Computed values

GaRhSr (P4/nmm) | r2SCAN | formation energy: -0.70 eV/atom
MgZr4InC2 (P-6m2) | LDA | density of states within about 0.2 eV of the Fermi level: 0.617 states/eV per atom
SnHf2S4Se2 (Cm) | N12 (remark: doubtful: it includes the strain energy of another functional's geometry) | formation energy: -0.99 eV/atom
Pb3Sn2Si3 (R3m) | SevenNet-0 (machine-learned potential) | formation energy: 0.20 eV/atom